Task: estimate the DFT (r2SCAN) result for Ba₄LuSbO₈ in Cmmm.
Answer: minimum antimony–oxygen bond distance d_min 1.98 Å, minimum lutetium–oxygen bond distance d_min 2.19 Å and minimum barium–oxygen bond distance d_min 2.55 Å

Q: What does r2SCAN+rVV10 give for C₂₀H₁₄S₂ in P1̄?
A: The electron DOS effective mass is 8.4 mₑ, the CB effective density of states at 300 K is 6.1e+20 cm⁻³, the spacing of the two lowest CBs is 0.02 eV, the m_dh* is 15 mₑ, the effective density of states at the valence band edge at 300 K is 1.5e+21 cm⁻³ and the VB1–VB2 splitting is 0.05 eV.

Q: What does DFT (r2SCAN) give for Mn₃SiN in Cmcm?
A: The mean atoms-in-molecules (AIM) basin volume for Mn is 10.5 Å3, the mean atoms-in-molecules (AIM) basin volume for Si is 16.0 Å3 and the mean atoms-in-molecules (AIM) basin volume for N is 9.4 Å3.

Task: estimate the r2SCAN+U result for Li₃Cu₄NiO₈ in C2/m.
Answer: copper 3d density of states at the Fermi energy per eV per copper atom 0.46, nickel 3d density of states at the Fermi energy per eV per nickel atom 0.045 and oxygen 2p density of states at the Fermi energy per eV per oxygen atom 0.29